Calculations on Nb1 O4 V1 (Pmma) (no spin) with PBE+U (remark: doubtful: the average over energy may be far from the value at the Fermi level itself, and can even change the other way) yield a density of electronic states g(E) within roughly 0.4 eV on either side of the Fermi level of 0.430 states/eV per atom.
Calculations on Co1 Ir7 Ti4 (C2/m) with r²SCAN yield a density of electronic states g(E) within roughly 0.4 eV on either side of the Fermi level of 1.164 states/eV per atom.
With vdW-DF-cx, we obtain for La3 N3 O4 Ta2 (I-4m2) a density of electronic states g(E) within roughly 0.4 eV on either side of the Fermi level of 0.259 states/eV per atom.
Calculations on Cr3 N7 Zr4 (C2/m) with PBEsol yield a density of electronic states g(E) within roughly 0.4 eV on either side of the Fermi level of 0.356 states/eV per atom, a spin polarization near the Fermi level of 1.49 % and a maximum site-projected spin moment of 2.586 μ_B.
Calculations on Ba2 Cu3 Lu1 O6 (P4/mmm) (-1.6% biaxial strain in the (001) plane) with r²SCAN (remark: doubtful: the average over energy may be far from the value at the Fermi level itself, and can even change the other way) yield a density of electronic states g(E) within roughly 0.4 eV on either side of the Fermi level of 0.275 states/eV per atom.
Calculations on C1 N1 Zr2 (R-3m) with PBE yield a density of electronic states g(E) within roughly 0.4 eV on either side of the Fermi level of 0.257 states/eV per atom.
Calculations on Hf1 O8 Ta1 Zr2 (P-4m2) (-3% biaxial strain in the (100) plane) with LAK (remark: doubtful) yield a density of electronic states g(E) within roughly 0.4 eV on either side of the Fermi level of 0.295 states/eV per atom.
With r²SCAN, we obtain for Cr1 Ga4 (Im-3m) a density of electronic states g(E) within roughly 0.4 eV on either side of the Fermi level of 0.120 states/eV per atom.
With r²SCAN, we obtain for Co6 Ge4 Hf1 Si2 (P-6m2) (+2% biaxial strain in the (11-20) plane, other dimensions held) a density of electronic states g(E) within roughly 0.4 eV on either side of the Fermi level of 0.594 states/eV per atom, an E_strained − E_unstrained of 15.23 meV per atom and a mean in-plane stress (negative in compression) of 9.448 GPa.
Calculations on Nb1 Pt3 S6 Se2 (P2/m) with LDA (VWN) (remark: doubtful) yield a density of electronic states g(E) within roughly 0.4 eV on either side of the Fermi level of 0.367 states/eV per atom.
Calculations on Ta3Ti2WN6 (P3) (+2.4% biaxial strain in the (0001) plane) with rSCAN yield a density of electronic states g(E) within roughly 0.4 eV on either side of the Fermi level of 0.141 states/eV per atom.
With BLYP, we obtain for C1 N3 Nb4 (Cmm2) a density of electronic states g(E) within roughly 0.4 eV on either side of the Fermi level of 0.339 states/eV per atom.
Calculations on Ag1 Au4 Cu1 Sn6 (P3m1) with rSCAN yield a density of electronic states g(E) within roughly 0.4 eV on either side of the Fermi level of 0.320 states/eV per atom.
With LDA (VWN), we obtain for Zr3AlC2 (P63/mmc) (on the lattice of Ta3AlC2) a density of electronic states g(E) within roughly 0.4 eV on either side of the Fermi level of 0.417 states/eV per atom.
Calculations on Hf1 O8 V3 (Pmmm) with PBEsol yield a density of electronic states g(E) within roughly 0.4 eV on either side of the Fermi level of 0.550 states/eV per atom, a spin polarization near the Fermi level of 94.40 % and a maximum site-projected spin moment of 1.074 μ_B.
Calculations on Nb1 P2 Sc1 (Pmc21) with MS2 yield a density of electronic states g(E) within roughly 0.4 eV on either side of the Fermi level of 0.518 states/eV per atom.